{"formula": "Ge13 Sn1", "sg": "P1", "case": "point defect Sn_{i}^0, cell size N_atoms = 28", "xc": "DFT (PBEsol)", "remark": "doubtful: a label or description may not fit the structure that was computed", "electronic DOS in a window of about ±0.4 eV centered on the Fermi energy [states/eV per atom]": 0.213}
{"formula": "Mn1 Sb2 Sc3 Zr3", "sg": "P-62m", "case": "point defect Re_{Mn}, dopant: Re, 16.7%", "xc": "DFT (PBEsol)", "electronic DOS in a window of about ±0.4 eV centered on the Fermi energy [states/eV per atom]": 1.088, "spin polarization near the Fermi level [%]": 1.54, "total spin magnetic moment of the cell [μB]": 3.967, "largest atomic spin magnetic moment [μB]": 0.875}
{"formula": "S4 Sc3", "sg": "Cmmm", "case": "point defect Hf_{Sc} (site 2 of 2), on 1 of 12 sublattice sites", "xc": "DFT (PBEsol)", "electronic DOS in a window of about ±0.4 eV centered on the Fermi energy [states/eV per atom]": 0.297}
{"formula": "Nb3 S1", "sg": "C2", "xc": "HISS", "electronic DOS in a window of about ±0.4 eV centered on the Fermi energy [states/eV per atom]": 0.372}
{"formula": "Ga2 Ge1 La1 Si1", "sg": "P3m1", "xc": "WC", "electronic DOS in a window of about ±0.4 eV centered on the Fermi energy [states/eV per atom]": 0.354}
{"formula": "Ga1 Hf1 S1", "sg": "P4/nmm", "xc": "DFT (PBEsol)", "electronic DOS in a window of about ±0.4 eV centered on the Fermi energy [states/eV per atom]": 0.359}
{"formula": "Ba2CaRuO6", "sg": "I4/m", "xc": "HISS", "remark": "not the ground state", "electronic DOS in a window of about ±0.4 eV centered on the Fermi energy [states/eV per atom]": 0.006, "largest atomic spin magnetic moment [μB]": 1.220}
{"formula": "Cr1 N7 Zr6", "sg": "R-3m", "xc": "hybrid DFT (HSE06)", "electronic DOS in a window of about ±0.4 eV centered on the Fermi energy [states/eV per atom]": 0.244, "spin polarization near the Fermi level [%]": -5.55, "largest atomic spin magnetic moment [μB]": 2.534}
{"formula": "As1 Ba1 Ga1 Rh2", "sg": "I4mm", "xc": "DFT (PBEsol)", "electronic DOS in a window of about ±0.4 eV centered on the Fermi energy [states/eV per atom]": 0.365}
{"formula": "Ni3 Sn1", "sg": "P6_3/mmc", "case": "point defect Fe_{Sn}, on 1 of 6 sublattice sites", "xc": "DFT (r2SCAN)", "electronic DOS in a window of about ±0.4 eV centered on the Fermi energy [states/eV per atom]": 0.824, "spin polarization near the Fermi level [%]": -28.15, "total spin magnetic moment of the cell [μB]": 6.255, "largest atomic spin magnetic moment [μB]": 3.393}
{"formula": "B2 Ir3 Tb1", "sg": "P6/mmm", "case": "point defect Ga_{B}, on 1 of 12 sublattice sites", "xc": "HSEsol", "electronic DOS in a window of about ±0.4 eV centered on the Fermi energy [states/eV per atom]": 0.276, "spin polarization near the Fermi level [%]": -2.42, "total spin magnetic moment of the cell [μB]": 36.52, "largest atomic spin magnetic moment [μB]": 6.048}
{"formula": "Al3 Mo4", "sg": "I4/mmm", "case": "point defect Va_{Mo}^0 (next to 5 Al and 9 Mo), cell size N_atoms = 35", "xc": "AM05", "electronic DOS in a window of about ±0.4 eV centered on the Fermi energy [states/eV per atom]": 0.514}
{"formula": "niobium monosulfide", "sg": "P-3m1", "case": "point defect Au_{Nb}, on 1 of 18 sublattice sites", "xc": "DFT (r2SCAN)", "electronic DOS in a window of about ±0.4 eV centered on the Fermi energy [states/eV per atom]": 0.534}
{"formula": "FeGa5", "sg": "I4/mcm", "case": "Al substituting for Fe, 1 in 8", "xc": "r2SCAN+rVV10", "electronic DOS in a window of about ±0.4 eV centered on the Fermi energy [states/eV per atom]": 0.393, "spin polarization near the Fermi level [%]": -35.63, "largest atomic spin magnetic moment [μB]": 1.905}
{"formula": "Al1 Cu3 Nb2", "sg": "P6_3/mmc", "case": "point defect Va_{Cu}^0, cell size N_atoms = 36", "xc": "DFT (PBEsol)", "electronic DOS in a window of about ±0.4 eV centered on the Fermi energy [states/eV per atom]": 1.136, "spin polarization near the Fermi level [%]": -6.24, "total spin magnetic moment of the cell [μB]": 2.961, "largest atomic spin magnetic moment [μB]": 0.186}
{"formula": "Ti6V2CN3", "sg": "Cm", "case": "P substituting for N (site 2 of 3), 16.7% P", "xc": "BEEF-vdW", "electronic DOS in a window of about ±0.4 eV centered on the Fermi energy [states/eV per atom]": 0.695}